Simulation summary

According to r2SCAN + transition-state theory with a kT/h prefactor, near-interfacial V_O in an amorphous ZrO2/SiO2 bilayer, both layers amorphous (0.3 Å into the amorphous ZrO2 from interface 1, total charge 0, reaction: the O vacancy + H2 → 2 H on its cations) (remark: one path at one site in one model; the H2 is bound to the site; may include a change elsewhere in the stack; not checked against measurements) has a log10 of the zero-point-corrected reverse rate per second (at 125 °C) of -2.4 and a log10 of the zero-point-corrected reverse rate per second (at 400 °C) of 4.1. According to hybrid DFT (HSE06), Pb incorporated on the Ga sublattice in zincblende gallium monoarsenide [F-43m] (charge +1) (remark: from a small supercell, whose images affect the defect strongly) has an on-site force constant of Pb (in any direction) of 10.8 eV/Å². At the PBEsol (partly with r2SCAN force constants) + T-matrix and Boltzmann transport level, Fe in an interstitial position in rutile tin(IV) oxide [P4_2/mnm] (charge +3, 5 unpaired electrons, no free-carrier scattering, 1e20 defects/cm³, averaged over directions) (remark: the same calculation in r2SCAN missed its lab check on dopants that give free carriers; the defect's scattering is probably a little low; leaves out scattering by the defect's spin or reorientation; rough, as an atom is too loosely held to be harmonic) shows a lattice thermal conductivity at 200 K of 30.5 W/(m K), a lattice thermal conductivity at 400 K of 17.5 W/(m K) and a lattice thermal conductivity at 600 K of 12.5 W/(m K). At the DFT (r2SCAN) level, near-interfacial oxygen vacancy in the HfO2/GaN(0001) system (2.5 Å into the amorphous HfO2 from interface 1, the Ga face, (0001), of GaN against HfO2, at a site bonded to 3 Hf, Fermi level at the VBM of GaN, against O2 molecules) (remark: one site in one model; not checked against measurements) shows a formation energy (charge +1) of 2.57 eV. According to ωB97M-V without VV10//ωB97X-D3(BJ), gaseous TaCl4(OSiMe3) (name: tetrachloro(trimethylsiloxo)tantalum) has a dipole moment of 4.32 D. According to PBE0-D3(BJ)//ωB97X-D3(BJ), the gas-phase electron-impact dissociative ionization GaCl2(AsH3) + e⁻ → AsH3⁺ + GaCl2 + 2e⁻ (remark: not checked against measurements) has a thermochemical threshold energy at 0 K of 10.10 eV. According to rev-vdW-DF2//r2SCAN+rVV10, AlMe2(OiPr) adsorbed on hydroxylated monoclinic HfO2(-111), with 2.3 terminal OH and 2.3 bridging OH per nm² (coverage 0.76 per nm², intact) (remark: not checked against measurements; counts from the monomer, though the vapour can be largely dimers) has an adsorption energy (negative if bound) of -2.63 eV. According to r2SCAN-D4//ωB97X-D3(BJ), the gas-phase dissociative ionization e⁻ + ReMe → Re⁺ + CH3 + 2 e⁻ (remark: not checked against measurements) has a thermochemical threshold energy at 0 K of 9.57 eV. At the PBEsol on rescaled r2SCAN cells level, glassy MoN (without spin) (remark: not checked against measurements; a learned potential made the glass) shows a density of 8.08 g/cm³. At the hybrid DFT (HSE06) level, a missing O atom near the interface of Al2O3 with 4H-SiC(0001) (2.2 Å into the amorphous Al2O3 from interface 2, the C face, (000-1), of 4H-SiC against Al2O3, at a site bonded to 3 Al) (remark: one site in one model; shallow levels aren't counted; includes a wider rearrangement of the stack; a lower structure may be missing) shows a stable charge with the Fermi level at the VBM of 4H-SiC of 2 e and a stable charge with the Fermi level at the CBM of 4H-SiC of 0.00 e. At the rev-vdW-DF2 level, the reaction Ru(C2H5)Cp(CO)2(g) + CH3OH(g) → Ru(s) + 7/2 C2H4(g) + 3 CO(g) (remark: this method missed its lab check, putting depositions too far uphill) shows an electronic reaction energy of 4.13 eV, a reaction free energy with each gas at 1 bar (200 °C) of 0.43 eV, a reaction free energy with each gas at 1 bar (300 °C) of -0.27 eV and a reaction free energy with each gas at 1 bar (400 °C) of -0.94 eV. At the RPBE level, atomic H adsorbed on bare Ni(100) (coverage 1.04 per nm²) (remark: the same calculation in r2SCAN+rVV10 missed its lab check) shows an adsorption energy (negative if bound) of -2.61 eV and an adsorption energy (against half a free H2 molecule) of -0.32 eV. At the harmonic transition-state theory on optB88-vdW//rev-vdW-DF2 level, CHCC(O)CHCCC* → CHCC(O)CHC* + C2* on Ir(211) (remark: the same calculation in rev-vdW-DF2 missed its lab check on barriers) shows a log10 of the forward rate constant in s⁻¹ (200 °C) of 1.2, a log10 of the forward rate constant in s⁻¹ (300 °C) of 3.3, a log10 of the forward rate constant in s⁻¹ (400 °C) of 4.8 and a log10 of the backward rate constant in s⁻¹ (300 °C, per site at unit coverages) of -2.2. According to hybrid DFT (HSE06), (O2)_i in low-density a-InGaZnO4 (ρ = 5.53 g cm⁻³) (at a site beside a void where it rests at charge 0 as a triplet O2 molecule, with O bonded to no metal, and O bonded to no metal) (remark: a learned potential made the glass; not checked against measurements, and a related check on crystals missed; one site in one model) has a transition level below conduction band (0/-2) of 0.10 eV, a transition level below conduction band (0/-1) of -0.12 eV and a transition level below conduction band (-1/-2) of 0.32 eV. According to PBEsol + transition-state theory with r2SCAN vibrations, NbSi2 [P6222] (stoichiometric crystal) (remark: the same calculation in r2SCAN missed its lab check on diffusion in compounds; a lower path may exist) has a Arrhenius activation energy at 300 °C of the net-transport (not tracer) diffusivity of Si (along c) of 3.34 eV, a log10 of the net-transport (not tracer) diffusivity of Si in cm²/s at 100 °C (along c) of -46.2, a log10 of the net-transport (not tracer) diffusivity of Si in cm²/s at 300 °C (along c) of -30.5 and a log10 of the net-transport (not tracer) diffusivity of Si in cm²/s at 400 °C (along c) of -26.1. According to optB88-vdW//r2SCAN+rVV10, the reaction O-H* + MoO2Cl2 → O-MoO2Cl* + HCl at a full inhibitor layer of ethanol (bound by EtOH + OH* → C2H5O* + H2O; 3.4 per nm²) on amorphous SiO2 with 4.1 OH/nm² (1.45 nm² cell) (remark: not checked against measurements; one patch of a glass that a learned potential made; the slab has a lower form) has a transition-state energy (relative to the separated reactants) of 0.58 eV, an activation barrier (from the adsorbed state) of 1.29 eV, a reaction energy (from the separated reactants to the adsorbed products) of 0.08 eV and a reaction energy (from the separated reactants to the separated products) of 0.00 eV. According to r2SCAN+rVV10, the reaction RuCpEt(CO)2 → Ru(C5H5)Et(CO)* + CO* (RuCpEt(CO)2 = dicarbonyl(cyclopentadienyl)(ethyl)ruthenium) on clean Pt(111) surface (1.07 nm² cell) (remark: its electronic state is in doubt) has a Bader charge of the reacting Pt atom at the transition state of 0.07 e, a Bader charge of the reacting Ru atom at the transition state of 0.76 e and a Bader charge of the reacting C atom at the transition state of 1.02 e. According to r2SCAN with HSE06 band edges, H in an interstitial position in alpha-aluminum(III) oxide has a zero phonon line (hole capture at charge -1) of 5.09 eV, a relaxation energy (hole capture at charge -1) of 2.25 eV, a mean phonon energy (hole capture at charge -1) of 67 meV, a lower bound on the Huang Rhys factor (hole capture at charge -1) of 33.4, a classical barrier to nonradiative capture (hole capture at charge -1) of 0.89 eV and an emission width at 300 K (hole capture at charge -1) of 0.99 eV. According to hybrid DFT (HSE06), an N dangling bond (backed by three Ga) with added H near the interface of Al2O3 on Al0.25Ga0.75N(0001) (1.2 Å into the Al0.25Ga0.75N from interface 2, the N face, (000-1), of Al0.25Ga0.75N against Al2O3) (remark: one site in one model; a lower structure may be missing; not checked against measurements) has a binding energy (positive if bound) relative to interstitial H 5.0 Å into the Al0.25Ga0.75N (Fermi level at the VBM of Al0.25Ga0.75N) of 1.77 eV, a binding energy (positive if bound) relative to interstitial H 5.0 Å into the Al0.25Ga0.75N (Fermi level at mid-gap of Al0.25Ga0.75N) of 3.30 eV and a binding energy (positive if bound) relative to interstitial H 5.0 Å into the Al0.25Ga0.75N (Fermi level at the CBM of Al0.25Ga0.75N) of 1.66 eV. At the HISS level, a Si dangling bond (backed by two Ge and one O) with B in place of the Si near the interface of HfO2/SiO2 on Si0.75Ge0.25(001) strained to Si (0.4 Å into the Si0.75Ge0.25 from interface 4, the lower (001) face of Si0.75Ge0.25 against SiO2) (remark: one site in one model; not checked against measurements) shows a passivation reaction energy (negative if exothermic) exchanging atoms with α-rhombohedral B and Si (Fermi level at mid-gap of Si0.75Ge0.25) of -0.35 eV. According to PBEsol (partly with r2SCAN force constants) + T-matrix and Boltzmann transport, substitutional Pt in cubic diamond (carbon) (charge +2, no free-carrier scattering, 1e20 defects/cm³) (remark: the same calculation in r2SCAN missed its lab check on dopants that give free carriers; from a small supercell, whose images affect the defect strongly) has a lattice thermal conductivity at 200 K of 517 W/(m K), a lattice thermal conductivity at 400 K of 466 W/(m K) and a lattice thermal conductivity at 600 K of 416 W/(m K). At the optB88-vdW//rev-vdW-DF2 level, the reaction Ti(C6H6)* → Ti* + C6H6* on Si-terminated C49-TiSi2(021) (axes a < c < b) (remark: this method puts whole depositions too far uphill) shows a reaction energy (each species adsorbed separately) of 1.57 eV. According to HSE06 + Boltzmann transport with a constant mean free path, Au1 Ni3 Si6 [R-3m] (r2SCAN structure) (remark: not checked against measurements) has a transverse orbital magnetoresistance Δρ/ρ (averaged over three axes, with field times mean free path at 100 T nm) of 1.2 %, a transverse orbital magnetoresistance Δρ/ρ (averaged over three axes, with field times mean free path at 1000 T nm) of 47 %, a longitudinal orbital magnetoresistance Δρ/ρ (averaged over three axes, with field times mean free path at 100 T nm) of 1.0 % and a longitudinal orbital magnetoresistance Δρ/ρ (averaged over three axes, with field times mean free path at 1000 T nm) of 33 %. At the ωB97M-V//ωB97X-D3(BJ) level, the gas-phase ion-pair formation e⁻ + In(tBu)3 → In(tBu)2⁻ + tBu⁺ + e⁻ (remark: not checked against measurements) shows a thermochemical threshold energy at 0 K of 7.30 eV. At the hybrid DFT (HSE06) level, Cr incorporated on the Si sublattice in beta-trisilicon tetranitride [P6_3/m] (charge -1, spin 3/2, about Cs symmetry) shows a net spin on all the Cr atoms of 2.72 electrons, a net spin on all the N atoms of 0.18 electrons and a net spin on all the Si atoms of 0.10 electrons. At the scalar-relativistic r2SCAN level, the Mn + Ge system (two neutral atoms in free space) (lowest electronic state found, spin-unrestricted) shows a net number of unpaired spins (1.2 Å apart) of 3, a net number of unpaired spins (1.3 Å apart) of 3 and a net number of unpaired spins (1.4 Å apart) of 5. According to B2GP-PLYP-D3(BJ)//ωB97X-D3(BJ), gas-phase negative ion formation via e⁻ + VO2F → VOF + O⁻ (remark: not checked against measurements) has a thermochemical threshold energy at 0 K of 4.82 eV. At the r2SCAN+rVV10 level, GeCl4 adsorbed on bare NiSi(010), in the setting Pnma, whose b is the shortest axis (coverage 0.89 per nm², intact) (remark: partly dissociated, with a bond stretched by over 18%; the thin slab distorts; the surface is metastable, as it has a lower form; at best metastable, as a reacted form is lower in r2SCAN+rVV10) shows a shortest bond from adsorbate Ge to surface Si of 2.51 Å, a shortest bond from adsorbate Cl to surface Ni of 2.29 Å, a shortest bond from adsorbate Cl to surface Si of 2.23 Å and a largest change in Ge-Cl bond length on adsorption of 0.439 Å. According to LDA on rescaled PBEsol geometries, a (243)-oriented elemental rhodium surface [Fm-3m] (unreconstructed, vicinal to (111)) (remark: not checked against measurements) has a surface energy of 3.01 J/m². According to r2SCAN+rVV10//rev-vdW-DF2, an adlayer of atomic C on Al/Ni-terminated NiAl(110) (0.94 nm² cell) (remark: not checked against measurements) has a mean formation energy per adsorbate (1.1 per nm², against CH4(g) and H2(g)) of 2.08 eV and a mean formation energy per adsorbate (4.3 per nm², against CH4(g) and H2(g)) of 2.48 eV. At the r2SCAN + Boltzmann transport with a constant relaxation time level, Hg1 Mg2 [Pnma] (r2SCAN structure, axes b < a < c) (remark: this method missed its lab check on Hall coefficients for a constant mean free path; the mean Hall coefficient's sign depends on the scattering that is assumed) shows an ordinary weak-field Hall coefficient at 295 K (negative if electron-like) (field along a) of 2.04 ×10⁻¹⁰ m³/C, an ordinary weak-field Hall coefficient at 295 K (negative if electron-like) (field along b) of 0.111 ×10⁻¹⁰ m³/C, an ordinary weak-field Hall coefficient at 295 K (negative if electron-like) (field along c) of 2.24 ×10⁻¹⁰ m³/C and an ordinary weak-field Hall coefficient at 295 K (negative if electron-like) (averaged over directions) of 1.47 ×10⁻¹⁰ m³/C. According to ωB97M-V without VV10//ωB97X-D3(BJ), gaseous ZrCl3(NCO) (name: trichloro(isocyanato)zirconium) (remark: not checked against measurements) has a mean static electronic polarizability of 15.9 Å³.